Computed values

With HSE06, we obtain for Au hopping between interstitial positions in 4H-SiC (#186) (path: the lowest for long-range travel within one plane, charge +1) (remark: not checked against measurements) a migration barrier of 0.97 eV.

Calculations on the iridium adatom on a (010)-oriented, Ir/Si-terminated surface of MnP-structure IrSi (ideal cut) with PBEsol (remark: the same calculation in r2SCAN missed its lab check on pure metals' adatoms; the perfect crystal would probably distort at 0 K; this ideal face wouldn't be stable in equilibrium; the crystal distorts easily, so it may depend on the cell) yield a migration energy barrier in the [100] direction of 1.39 eV.

With RPBE, we obtain for diffusion of the Al self-interstitial along the coincidence interface of Al3Sc(111) with Si-terminated 3C-SiC(111) (matched at 4:13 surface cells, rotated by 13.9°, SiC strained by 4.1% and 4.1%) (remark: the same calculation in r2SCAN missed its lab check; an idealized interface; metastable, as the host can rebuild around the defect) an energy barrier to migration along [10$\bar{1}$] of 0.33 eV, an energy barrier to migration along [$\bar{1}$2$\bar{1}$] of 0.33 eV, a migration barrier along the easiest direction, referenced to bulk of 0.28 eV and a migration barrier in the easiest direction minus the bulk's, plus the segregation energy of -0.73 eV.

Calculations on vacancy-mediated migration of Si in trigonal W$_{2}$C (#162) (on W's site, paired with a vacancy of W) with PBEsol on r2SCAN geometries (remark: not checked against measurements; activation energies built on it missed their lab check) yield an activation energy for migration in the [001] direction of 2.88 eV, an upper bound on the 3D migration barrier of 2.97 eV and a highest transition-state energy among the impurity hops, referenced to the ground-state impurity–vacancy complex of 2.88 eV.

With RPBE, we obtain for the Cu vacancy on Al-terminated D513 Cu2Al3(0001) (ideal cut) (remark: the same calculation in r2SCAN missed its lab check on pure metals' adatoms; its lowest form is Al vacancy plus Al on Cu's site; a lower path may exist; another, rearranged cut of this plane is lower; this ideal face wouldn't be stable in equilibrium) a migration barrier of 1.31 eV, an activation energy for diffusion (formation + migration), stoichiometric crystal at 300 °C of 2.16 eV and a migration barrier counted from the lowest metastable state on its path of 1.09 eV.

With PBEsol on r2SCAN geometries, we obtain for Ta hopping between interstitial positions in cubic TiN (#225) (remark: not checked against measurements; a lower path may be missing) a migration barrier in all three dimensions of 2.66 eV and a highest saddle-point energy along the Ta diffusion path relative to bulk Ta of 12.71 eV.

With RPBE, we obtain for diffusion of the Sn$_{\mathrm{Rh}}$-V$_{\mathrm{Rh}}$ complex in Rh (path: the lowest for long-range travel) a migration barrier of 1.89 eV.

Calculations on diffusion of the Mo self-interstitial along the coincidence interface of tetragonal MoSi2(110) with two sheets of graphene (matched at 4:13 surface cells, rotated by 13.9°, graphene strained by 2.1% and 1.8%) with rev-vdW-DF2 (remark: the same calculation in r2SCAN missed its lab check; an idealized interface) yield an energy barrier to migration along [$\bar{1}$11] of 1.09 eV, an activation energy for in-plane migration normal to [$\bar{1}$11] of 1.09 eV, a migration barrier along the easiest direction, referenced to bulk of -0.17 eV and a migration barrier in the easiest direction minus the bulk's, plus the segregation energy of -6.75 eV.

With r²SCAN, we obtain for the Al vacancy on Al/Zr-terminated L12 Al3Zr(111) (ideal cut) (remark: this method missed its lab check on pure metals' adatoms) a migration barrier of 1.23 eV and an activation energy for diffusion (formation + migration), stoichiometric crystal at 300 °C of 2.99 eV.

With r²SCAN, we obtain for Mo hopping between interstitial positions in AlN (path: the lowest for long-range travel within one plane, charge +2) (remark: not checked against measurements) a migration barrier of 2.27 eV and a volume of migration, defined as +∂E$_{m}$/∂p of 0.5 Å³.

Calculations on a surface vacancy in fcc Ir(331) (in a larger cell of 180 sites, ideal cut) with PBEsol (remark: the same calculation in r2SCAN missed its lab check on pure metals' adatoms) yield a migration energy barrier in the [$\bar{1}$10] direction of 2.01 eV and a migration barrier perpendicular to [$\bar{1}$10] of 2.30 eV.

Calculations on Al hopping between interstitial positions in tetragonal Nb$_{4}$N$_{3}$ (#139) with r²SCAN (remark: not checked against measurements) yield an E$_{m}$ in the (001) plane of 3.00 eV, an upper bound on the 3D migration barrier of 3.92 eV and a highest saddle-point energy along the Al diffusion path relative to bulk Al of 8.13 eV.